{"compound": "initially clean Cu(111) surface with H at a coverage of 4.6 × 10¹⁴ cm⁻²", "system": "recoil ejection of Cu from the surface, kick along the outward normal to the Cu atom, which has 9 Cu-Cu and 2 Cu-H bonds to the surface and lies 0.91 Å below the highest atom, 0.66 nm² cell at 0 K, one trajectory after a recoil of 5.359 eV", "method": "r2SCAN molecular dynamics", "sphere-integrated magnetic moment on the Cu after 13.99 fs [μ_B]": 0.00, "sphere-integrated magnetic moment on the Cu after 27.19 fs [μ_B]": 0.00, "sphere-integrated magnetic moment on the Cu after 40.39 fs [μ_B]": 0.00, "sphere-integrated magnetic moment on the Cu after 55.79 fs [μ_B]": 0.00, "sphere-integrated magnetic moment on the Cu after 73.39 fs [μ_B]": 0.00, "sphere-integrated magnetic moment on the Cu after 97.59 fs [μ_B]": 0.00}